{"formula": "Ba1 Nb4 O15 Sr4", "sg": "P3m1", "xc": "MACE-MPA-0 (machine-learned potential)", "remark": "doubtful: the cell and its end members may not have kept one structure", "excess enthalpy over a mechanical mixture of P3̄m1 Ba₅Nb₄O₁₅ and P3̄m1 Sr₅Nb₄O₁₅ [meV/atom]": 0.865}